| Formula | System | Theory | Distance between the yttrium solute and its closest molybdenum neighbor [Å] | Bader charge of the Y solute [e] | V_Vor(Y solute) [Å^3] |
|---|---|---|---|---|---|
| Y at the bcc Mo Σ9 (221)[1-10] symmetric tilt GB | energetically preferred site, 0.89 nm² of boundary area per solute atom | DFT-r2SCAN | 2.87 | 1.47 | 20.7 |